{"compound": "TlPbO2Br", "space_group": "P21/m", "method": "r²SCAN+rVV10", "computed smallest direct gap [eV]": 1.44, "computed fundamental gap including spin–orbit effects [eV]": 1.36}